CuInMgSTe2 (No. 8) was studied in HSE (remark: doubtful: it includes the strain energy of another functional's geometry), where its ΔH_mix relative to MgCuInTe3 (Cm) and MgCuInS3 (Cm) equals 42.36 meV per atom.